Simulation summary

Compound  Case  Method  Remark  Result
gaseous SiMe3Et  name: ethyltrimethylsilane  ωB97X-D3(BJ)  -  Hirshfeld charge on the Si atom 0.38 e; Hirshfeld charge on each methyl ligand -0.10 e; Hirshfeld charge on the ethyl ligand -0.09 e
gaseous SiF2Cl⁻  singlet, anion of: chlorodifluorosilyl radical  ωB97X-D3(BJ)  -  Hirshfeld charge on the Si atom -0.03 e; Hirshfeld charge on each F atom -0.29 e; Hirshfeld charge on the Cl atom -0.38 e
gaseous SiCl2I2  name: dichlorodiiodosilane  ωB97X-D3(BJ)  -  Hirshfeld charge on the Si atom 0.24 e; Hirshfeld charge on each Cl atom -0.09 e; Hirshfeld charge on each I atom -0.03 e
gaseous SiH2(SMe)  name: dihydrido(methanethiolato)silicon  ωB97X-D3(BJ)  -  Hirshfeld charge on the Si atom 0.18 e; Hirshfeld charge on each lone H on the central Si -0.06 e; Hirshfeld charge on the methanethiolato ligand -0.04 e; Hirshfeld spin population on the Si atom 0.72; Hirshfeld spin population on each lone H on the central Si 0.04; Hirshfeld spin population on the methanethiolato ligand 0.17
gaseous Si(NMe2)3(OMe)⁺  doublet, cation of: tris(dimethylamino)(methoxy)silane  ωB97X-D3(BJ)  -  Hirshfeld charge on the Si atom 0.52 e; least positive Hirshfeld charge on one dimethylamido ligand 0.03 e; most positive Hirshfeld charge on one dimethylamido ligand 0.33 e; Hirshfeld charge on the methoxo ligand -0.06 e; Hirshfeld spin population on the Si atom 0.01; lowest Hirshfeld spin population on one dimethylamido ligand 0.00
gaseous SiHFBr  name: bromofluorosilyl radical  ωB97X-D3(BJ)  -  Hirshfeld charge on the Si atom 0.34 e; Hirshfeld charge on the H atom -0.05 e; Hirshfeld charge on the F atom -0.20 e; Hirshfeld charge on the Br atom -0.09 e; Hirshfeld spin population on the Si atom 0.72; Hirshfeld spin population on the H atom 0.09
gaseous SiH3(NC4H8)  name: (pyrrolidino)silane  ωB97X-D3(BJ)  -  Hirshfeld charge on the Si atom 0.34 e; Hirshfeld charge on each lone H on the central Si -0.09 e; Hirshfeld charge on the pyrrolidino ligand -0.08 e
gaseous Si(NH2)2  name: diamidosilicon  ωB97X-D3(BJ)  -  Hirshfeld charge on the Si atom 0.18 e; Hirshfeld charge on each amido ligand -0.09 e
gaseous SiF2(NH3)⁻  doublet, in loosely held pieces, anion of: amminedifluorosilicon  ωB97X-D3(BJ)  the ion is at best metastable  Hirshfeld charge on the Si atom -0.33 e; Hirshfeld charge on each F atom -0.30 e; Hirshfeld spin population on the Si atom 0.87; Hirshfeld spin population on each F atom 0.06
gaseous SiH(NEt2)2⁻  singlet, anion of: bis(diethylamido)hydridosilicon  ωB97X-D3(BJ)  -  Hirshfeld charge on the Si atom -0.09 e; Hirshfeld charge on the lone H on the central Si -0.14 e; Hirshfeld charge on each diethylamido ligand -0.38 e
gaseous SiHFClI⁻  doublet, anion of: chlorofluoroiodosilane  ωB97X-D3(BJ)  -  Hirshfeld charge on the Si atom 0.14 e; Hirshfeld charge on the H atom -0.11 e; Hirshfeld charge on the F atom -0.25 e; Hirshfeld charge on the Cl atom -0.33 e; Hirshfeld charge on the I atom -0.45 e; Hirshfeld spin population on the Si atom 0.53
gaseous SiH2F(NsBu2)  name: (di-sec-butylamino)fluorosilane  ωB97X-D3(BJ)  -  Hirshfeld charge on the Si atom 0.41 e; Hirshfeld charge on each lone H on the central Si -0.08 e; Hirshfeld charge on the F atom -0.22 e; Hirshfeld charge on the di-sec-butylamido ligand -0.03 e
gaseous Si(OH)2⁺  doublet, cation of: dihydroxosilicon  ωB97X-D3(BJ)  -  Hirshfeld charge on the Si atom 0.88 e; Hirshfeld charge on each hydroxo ligand 0.06 e; Hirshfeld spin population on the Si atom 0.74; Hirshfeld spin population on each hydroxo ligand 0.13
gaseous SiF3(acac)⁺  doublet, rearranged, cation of: (acetylacetonato)trifluorosilane  ωB97X-D3(BJ)  -  Hirshfeld charge on the Si atom 0.73 e; Hirshfeld charge on each F atom -0.15 e; Hirshfeld spin population on the Si atom 0.01; Hirshfeld spin population on each F atom 0.00
gaseous Si(NH2)3⁻  singlet, anion of: triamidosilicon  ωB97X-D3(BJ)  -  Hirshfeld charge on the Si atom -0.15 e; least positive Hirshfeld charge on one amido ligand -0.29 e; most positive Hirshfeld charge on one amido ligand -0.27 e
gaseous SiEtF2⁻  singlet, anion of: ethyldifluorosilicon  ωB97X-D3(BJ)  -  Hirshfeld charge on the Si atom -0.09 e; Hirshfeld charge on the ethyl ligand -0.32 e; Hirshfeld charge on each F atom -0.29 e
gaseous SiCl2(NEtMe)⁻  singlet, anion of: dichloro(ethylmethylamido)silicon  ωB97X-D3(BJ)  -  Hirshfeld charge on the Si atom -0.01 e; least positive Hirshfeld charge on one Cl atom -0.35 e; most positive Hirshfeld charge on one Cl atom -0.32 e; Hirshfeld charge on the ethylmethylamido ligand -0.33 e
gaseous SiHClBr⁺  singlet, cation of: bromochlorosilyl radical  ωB97X-D3(BJ)  -  Hirshfeld charge on the Si atom 0.65 e; Hirshfeld charge on the H atom 0.04 e; Hirshfeld charge on the Cl atom 0.12 e; Hirshfeld charge on the Br atom 0.20 e
gaseous SiF(OMe)⁻  doublet, anion of: fluoro(methoxo)silicon  ωB97X-D3(BJ)  the ion is at best metastable  Hirshfeld charge on the Si atom -0.32 e; Hirshfeld charge on the F atom -0.31 e; Hirshfeld charge on the methoxo ligand -0.38 e; Hirshfeld spin population on the Si atom 0.83; Hirshfeld spin population on the F atom 0.06; Hirshfeld spin population on the methoxo ligand 0.12
gaseous SiBr2  name: dibromosilylene  ωB97X-D3(BJ)  -  Hirshfeld charge on the Si atom 0.23 e; Hirshfeld charge on each Br atom -0.12 e
gaseous SiHClI  name: chloroiodosilyl radical  ωB97X-D3(BJ)  -  Hirshfeld charge on the Si atom 0.22 e; Hirshfeld charge on the H atom -0.05 e; Hirshfeld charge on the Cl atom -0.11 e; Hirshfeld charge on the I atom -0.05 e; Hirshfeld spin population on the Si atom 0.68; Hirshfeld spin population on the H atom 0.07
gaseous SiCl(SH)⁻  doublet, anion of: chloro(sulfanyl)silicon  ωB97X-D3(BJ)  -  Hirshfeld charge on the Si atom -0.30 e; Hirshfeld charge on the Cl atom -0.37 e; Hirshfeld charge on the sulfanyl ligand -0.33 e; Hirshfeld spin population on the Si atom 0.81; Hirshfeld spin population on the Cl atom 0.08; Hirshfeld spin population on the sulfanyl ligand 0.11
gaseous SiI(NMe2)3⁺  doublet, cation of: tris(dimethylamino)iodosilane  ωB97X-D3(BJ)  -  Hirshfeld charge on the Si atom 0.42 e; Hirshfeld charge on the I atom 0.04 e; least positive Hirshfeld charge on one dimethylamido ligand 0.04 e; most positive Hirshfeld charge on one dimethylamido ligand 0.25 e; Hirshfeld spin population on the Si atom 0.01; Hirshfeld spin population on the I atom 0.00
gaseous Si(nPr)(OMe)2⁻  singlet, anion of: dimethoxo(propyl)silicon  ωB97X-D3(BJ)  -  Hirshfeld charge on the Si atom -0.03 e; Hirshfeld charge on the propyl ligand -0.30 e; Hirshfeld charge on each methoxo ligand -0.33 e